amorphous InGaZnO4 (cooled at 3 K/ps), O vacancy holding one H (charge 0; with one electron trapped on metals)
functional: DFT (r2SCAN)
remark: not checked against measurements; a learned potential made the glass; such forms are almost never the stable ones; most sites may ionize in a larger cell; some sites aren't minima in HSE06; some sites have a separate and much higher structure than the next lower charge's
total In, Ga and H hyperfine broadening of the ESR signal (1σ), average of 13 sites: 212.5 mT
square root of the second central moment of the full In, Ga and H EPR hyperfine pattern, minimum over 13 sites: 63.0 mT
SD of the complete ESR hyperfine pattern from In, Ga and H (maximum of 13 sites): 744.8 mT
site-to-site variability (1σ) of the overall EPR envelope width, taken as a standard deviation, from In, Ga and H hyperfine structure (13 sites): 182.6 mT